α-cristobalite SiO₂ cut along the (101) plane and hydroxylated to 4.9 Q³ Si–OH groups per nm², etch step (*O)SiF3 + HCl(g) + H2O(g) → *OH + H2O(g) + SiClF3(g) (HCl breaking the last Si-O back bond, with H2O as the proton's relay; once the site has reacted with 2 HF), lateral cell size: 1.63 nm² by HSE06-D3(BJ)//r2SCAN+rVV10 → calculated E_g of the thin slab before reaction, surface states included 7.73 eV, energy of the highest occupied state of the initial slab, referenced to vacuum -9.20 eV, lowest unoccupied orbital energy of the initial slab on the absolute vacuum scale -1.47 eV, calculated thin-slab band gap including surface states after the reaction step and removal of any gaseous product 7.63 eV, slab HOMO energy vs. vacuum after reaction, with any gas-phase product removed -9.25 eV, vacuum-aligned lowest unoccupied level of the product slab, free of gaseous products -1.62 eV
hydroxylated monoclinic HfO2(001), with 7.6 bridging OH per nm², reaction O-H* + O-BCl2* → (O)2BCl* + HCl (later ligand exchange; following O-H* + BCl3 → O-BCl2* + HCl; the grafted B is bonded to two O of the surface), 1.06 nm² cell by HSE06-D3(BJ)//r2SCAN+rVV10 (remark: the saddle covers only part of the step) → calculated E_gap (thin slab, incl. surface states, TS) 5.32 eV
dimerized Si₀.₅Ge₀.₅(100)-(2×1) with all dimer atoms singly capped by hydrogen, etch step (*Ge)2(*SiH)Ge• + CH3Cl(g) → (*Ge)2(*SiH)GeCl + CH3(g) (the dangling bond taking Cl from CH3Cl), lateral cell size: 1.22 nm² by HSE06-D3(BJ)//r2SCAN+rVV10 (remark: its k-points omit Γ, so the gap may be too wide; one random arrangement of the alloy) → calculated E_g of the thin slab before reaction, surface states included 1.24 eV, energy of the highest occupied state of the initial slab, referenced to vacuum -5.15 eV, lowest unoccupied orbital energy of the initial slab on the absolute vacuum scale -3.92 eV, calculated electronic gap of the thin slab model at the TS geometry, counting surface states 1.35 eV, calculated thin-slab band gap including surface states after the reaction step and removal of any gaseous product 2.05 eV, slab HOMO energy vs. vacuum after reaction, with any gas-phase product removed -5.59 eV
H-covered AlN(0001), neutral As atom on N's site, H on three top atoms in four, 1.00 nm² cell by HSE06-D3(BJ)//r2SCAN+rVV10 (remark: includes a rearrangement of the surface; its k-points omit Γ, so the gap may be too wide) → calculated band gap of the slab model including surface states for As located in the second atomic layer 3.60 eV, slab HOMO w.r.t. the vacuum level, As in the second atomic plane -7.91 eV, LUMO of the slab with As in the second atomic layer vs. vacuum -4.31 eV, calculated gap of the thin slab with its surface states (with As in the fourth atomic layer) 4.39 eV, highest occupied level of the slab (with As in the fourth atomic layer, relative to vacuum) -8.48 eV, lowest unoccupied level of the slab (with As in the fourth atomic layer, relative to vacuum) -4.09 eV
4H-SiC(0001) with all other surface sites terminated by H, reaction F* + H* → HF(g) (recombinative desorption) at two neighbouring top atoms (Si-F and Si-H), computational cell spanning 0.98 nm^2 by HSE06-D3(BJ)//r2SCAN+rVV10 (remark: its k-points omit Γ, so the gap may be too wide) → calculated thin-slab E_g including surface states prior to reaction 3.75 eV, energy of the slab's highest occupied state with respect to vacuum prior to reaction -6.74 eV, position of the initial slab's lowest empty electronic state relative to E_vac -3.00 eV, calculated thin-slab band gap including surface states after the reaction and removal of any gaseous product 2.12 eV, slab HOMO energy vs. vacuum after reaction (any gas-phase product removed) -5.54 eV, vacuum-aligned lowest empty level of the slab after reaction and purge of any gaseous product -3.42 eV
Ge(111), with one H on each top Ge atom, etch step (*Ge)GeHCl2 → *GeCl + GeHCl(g) (GeHCl leaving), 1.25 nm² cell by r2SCAN+rVV10 (remark: its k-points omit Γ, so the gap may be too wide) → calculated E_g of the thin slab before reaction, surface states included 1.49 eV, calculated thin-slab band gap including surface states after the reaction step and removal of any gaseous product 1.49 eV
(2×1)-reconstructed Si(100) surface with one NH₂/H pair on every dimer and all NH₂ on the same side of the row, etch step (*Si)2(*SiH)Si(NH2) + H2O(g) + H2O(g) → (*Si)2Si(NH2)(OH) + *SiH2 + H2O(g) (H2O breaking the Si-Si dimer bond, with a second H2O as the proton's relay), lateral cell size: 1.18 nm² by HSE06-D3(BJ)//r2SCAN+rVV10 (remark: its k-points omit Γ, so the gap may be too wide) → calculated E_g of the thin slab before reaction, surface states included 1.96 eV, energy of the highest occupied state of the initial slab, referenced to vacuum -4.84 eV, lowest unoccupied orbital energy of the initial slab on the absolute vacuum scale -2.87 eV, calculated thin-slab band gap including surface states after the reaction step and removal of any gaseous product 2.02 eV, slab HOMO energy vs. vacuum after reaction, with any gas-phase product removed -4.78 eV, vacuum-aligned lowest unoccupied level of the product slab, free of gaseous products -2.75 eV
pristine AlAs(110), reaction Sb2(g) → Sb2* (adsorption of a growth species), computational cell spanning 1.36 nm^2 by HSE06-D3(BJ)//r2SCAN+rVV10 (remark: its k-points omit Γ, so the gap may be too wide) → calculated HOMO–LUMO gap of the slab, surface states included, before adsorption 2.20 eV, highest occupied state of the slab prior to adsorption, with respect to vacuum -6.00 eV, E_LUMO of the slab before adsorption, referenced to the vacuum level -3.80 eV, calculated slab band gap after adsorption 1.86 eV, E_HOMO (vs. vacuum) of the slab with the adsorbed molecule -5.52 eV, LUS of the slab with the adsorbed molecule vs. E_vac -3.65 eV
fluorinated α-Al₂O₃(0001) with 5.1 terminal and 5.1 bridging F per nm², etch step *AlF + *O + HF(g) + H2O(g) → *AlF-F + *O-H + H2O(g), where F is shared with Al (HF splitting its H-F bond over AlF and O, with H2O as the proton's relay), at a site with one Al that starts bonded to O at 1.78, O at 1.80, O at 1.88, O at 1.92, O at 1.97 and F at 1.89 Å, 1.37 nm² cell by HSE06-D3(BJ)//r2SCAN+rVV10 → calculated E_g of the thin slab before reaction, surface states included 7.61 eV, energy of the highest occupied state of the initial slab, referenced to vacuum -11.20 eV, lowest unoccupied orbital energy of the initial slab on the absolute vacuum scale -3.60 eV
clean GaP(110), reaction H2O(g) → OH* + H* (dissociative adsorption; OH goes to the Ga atom and H to the P atom) at two bonded surface atoms (bare Ga and bare P), 1.25 nm² cell by HSE06-D3(BJ)//r2SCAN+rVV10 (remark: its k-points omit Γ, so the gap may be too wide) → calculated thin-slab E_g including surface states prior to reaction 2.34 eV, energy of the slab's highest occupied state with respect to vacuum prior to reaction -6.03 eV, position of the initial slab's lowest empty electronic state relative to E_vac -3.69 eV, calculated E_gap (thin slab, incl. surface states, TS) 2.40 eV, calculated thin-slab E_g including surface states in the adsorbed-product state 2.39 eV
β-Si₃N₄(0001) with 6.0 × 10¹⁴ Si-H and 6.0 × 10¹⁴ NH cm⁻², etch step (*N)2(*NH)SiH + HF(g) + NH3(g) → (*N)2(*NH)SiF + H2(g) + NH3(g) (HF replacing H, with NH3 as the proton's relay), lateral cell size: 1.50 nm² by HSE06-D3(BJ)//r2SCAN+rVV10 (remark: the saddle covers only part of the step) → calculated electronic gap of the thin slab model at the TS geometry, counting surface states 4.32 eV